Computed values

[r2SCAN] CaGeO₃ in No. 148: ε(0) = 11.4; vs expt.: CaGeO3 (phase not stated): static permittivity 8.9 (ceramic, at 10 GHz)
[PBEsol] La3CuSnSe7 in P63, +1.2% biaxial strain in the (0001) plane: ε(0) = 18.3